Simulation summary

formula & space group & system & method & electronic density of states near the Fermi level (within about 0.2 eV) [states/eV per atom] \\
\hline
LaCo$_2$GeSi & I4mm & - & DFT-PBE & 0.842 \\
titanium digermanide (TiGe$_2$) & - & (001)-cut slab, t ≈ 11 Å, outermost Ti atoms replaced with Mo & DFT-PBEsol & 0.733 \\